Computed values

DFT-PBEsol run on CaAuAs, thin film exposing the (11-20) face, thickness: approx. 11 Å, indexing: ordered cell (remark: doubtful) finished: work function Φ = 3.88 eV
r2SCAN+rVV10 run on Rh8Pd (space group I4/mmm, No. 139), (100)-oriented surface, film 8.0 angstroms in thickness finished: work function Φ = 4.44 eV
DFT-r2SCAN run on TiIr2 (space group Cmmm, No. 65), (100)-oriented surface, film 3.8 angstroms in thickness finished: work function Φ = 4.70 eV
DFT-HSE06 run on Ca2AlSi (space group Amm2), (010) surface, 6.6 Å film finished: work function Φ = 3.42 eV